Computed values

1. GaAs (F-43m) with C on 6.25% of the Ga sites (1.4×10²¹ cm⁻³), periodic array of neutral dopants, at the undoped r2SCAN lattice, no spin-orbit coupling: HSE06 on r2SCAN geometries (remark: not checked against measurements; its carriers are neither clearly free nor bound) net magnetic moment per dopant 0.50 μB, C magnetic moment 0.06 μB, local magnetic moment on the neighbors of C 0.10 μB
2. GaN (P63mc) with Si on 2.08% of the N sites (9.2×10²⁰ cm⁻³), periodic array of neutral dopants, at the undoped r2SCAN lattice, no spin-orbit coupling: LAK on r2SCAN geometries (remark: not checked against measurements) net magnetic moment per dopant 1 μB, Si magnetic moment 0.18 μB, local magnetic moment on the neighbors of Si 0.16 μB
3. ZnO (P63mc) with Mo on 2.78% of the Zn sites (1.2×10²¹ cm⁻³), periodic array of neutral dopants, at the undoped r2SCAN lattice, site symmetry 3m, no spin-orbit coupling: LAK on r2SCAN geometries (remark: not checked against measurements) net magnetic moment per dopant 2.1 μB, Mo magnetic moment 1.71 μB, local magnetic moment on the neighbors of Mo 0.16 μB
4. bulk SnO2 (P42/mnm) in which Bi substitutes for 6.25 mol% of the Sn (dopant density 1.7×10²¹ cm⁻³), periodic charge-neutral doping, pristine r2SCAN lattice constants, SOC not included: HSE06 on r2SCAN geometries (remark: not checked against measurements) net magnetic moment per dopant 1 μB, Bi magnetic moment 0.30 μB, local magnetic moment on the neighbors of Bi 0.61 μB
5. 2H-MoS2 (P63/mmc) with 6.25% of the S atoms replaced by Br (2.3×10²¹ cm⁻³), layered bulk crystal, periodic neutral dopants, pristine r2SCAN+rVV10 cell, no SOC: TASK on r2SCAN+rVV10 geometries (remark: not checked against measurements; its carriers are neither clearly free nor bound) net magnetic moment per dopant 0.60 μB, Br magnetic moment 0.04 μB, local magnetic moment on the neighbors of Br 0.65 μB
6. 3C-SiC (F-43m) with In on 3.7% of the Si sites (1.8×10²¹ cm⁻³), periodic array of neutral dopants, at the undoped r2SCAN lattice, no spin-orbit coupling: LAK on r2SCAN geometries (remark: not checked against measurements; its carriers are neither clearly free nor bound) net magnetic moment per dopant 0.94 μB, In magnetic moment 0.10 μB, local magnetic moment on the neighbors of In 0.32 μB
7. 4H-SiC (space group P6₃mc) in which In replaces 2.78% of the C atoms (1.3×10²¹ cm⁻³), periodically repeated neutral dopants, h site coordinated by 4 Si, r2SCAN lattice constants of the pristine host, site symmetry 3m, no SOC: TASK on r2SCAN geometries (remark: not checked against measurements; another form is close in energy, and other methods may prefer it) net magnetic moment per dopant 0.71 μB, In magnetic moment 0.19 μB, local magnetic moment on the neighbors of In 0.14 μB
8. bulk SnO2 (P42/mnm) in which W substitutes for 6.25 mol% of the Sn (dopant density 1.7×10²¹ cm⁻³), periodic charge-neutral doping, pristine r2SCAN lattice constants, SOC not included: r²SCAN (remark: not checked against measurements; dopant states pin the Fermi level, so the carrier count is an estimate) net magnetic moment per dopant 1.5 μB, W magnetic moment 1.13 μB, local magnetic moment on the neighbors of W -0.02 μB
9. 0.463 at.% N-substituted Ge (Fd-3m, impurity density 2.0×10²⁰ cm⁻³), periodic neutral impurities, r2SCAN lattice of the undoped host, spin-orbit coupling neglected, conduction band minimum taken at the L point: LAK on r2SCAN geometries (remark: not checked against measurements) net magnetic moment per dopant 0.79 μB, N magnetic moment 0.02 μB, local magnetic moment on the neighbors of N 0.20 μB
10. Si3Ge (P-4m2) with N on 6.25% of the Ge sites (7.5×10²⁰ cm⁻³), ordered alloy, periodic array of neutral dopants, at the undoped r2SCAN lattice, site symmetry m, no spin-orbit coupling: r²SCAN (remark: not checked against measurements; another form is close in energy, and other methods may prefer it) net magnetic moment per dopant 1 μB, N magnetic moment 0.05 μB, local magnetic moment on the neighbors of N 0.23 μB
11. 4H-SiC (P63mc) with B on 2.08% of the C sites (1.0×10²¹ cm⁻³), periodic array of neutral dopants, site beside 4 Si (quasi-cubic), at the undoped r2SCAN lattice, site symmetry 3m, no spin-orbit coupling: LAK on r2SCAN geometries (remark: not checked against measurements; another form is close in energy, and other methods may prefer it) net magnetic moment per dopant 0.26 μB, B magnetic moment 0.04 μB, local magnetic moment on the neighbors of B 0.02 μB
12. 3C-SiC:Ga (F-43m, 1.56% of C sites, [Ga] = 7.6×10²⁰ cm⁻³), periodic charge-neutral doping, pristine r2SCAN lattice constants, SOC not included: LAK on r2SCAN geometries (remark: not checked against measurements) net magnetic moment per dopant 1 μB, Ga magnetic moment 0.25 μB, local magnetic moment on the neighbors of Ga 0.17 μB
13. 3C-SiC (F-43m) with N on 6.25% of the Si sites (3.0×10²¹ cm⁻³), periodic array of neutral dopants, at the undoped r2SCAN lattice, site symmetry 3m, no spin-orbit coupling: HSE06 on r2SCAN geometries (remark: not checked against measurements) net magnetic moment per dopant 1 μB, N magnetic moment 0.20 μB, local magnetic moment on the neighbors of N 0.30 μB
14. 4H-SiC (space group P6₃mc) in which In replaces 2.78% of the Si atoms (1.3×10²¹ cm⁻³), periodically repeated neutral dopants, h site coordinated by 4 C, r2SCAN lattice constants of the pristine host, site symmetry 3m, no SOC: LAK on r2SCAN geometries (remark: not checked against measurements; another form is close in energy, and other methods may prefer it; its carriers are neither clearly free nor bound) net magnetic moment per dopant 0.93 μB, In magnetic moment 0.09 μB, local magnetic moment on the neighbors of In 0.30 μB
15. β-Ga2O3 (C2/m) with W on 4.17% of the Ga sites (1.6×10²¹ cm⁻³), periodic array of neutral dopants, site beside 6 O, at the undoped r2SCAN lattice, site symmetry m, no spin-orbit coupling: TASK on r2SCAN geometries (remark: not checked against measurements) net magnetic moment per dopant 3 μB, W magnetic moment 2.40 μB, local magnetic moment on the neighbors of W 0.01 μB
16. 3C-SiC (space group F-43m) doped with 1.8×10²¹ cm⁻³ In occupying 3.7% of the C sites, periodic charge-neutral doping, pristine r2SCAN lattice constants, SOC not included: LAK on r2SCAN geometries (remark: not checked against measurements) net magnetic moment per dopant 0.91 μB, In magnetic moment 0.26 μB, local magnetic moment on the neighbors of In 0.18 μB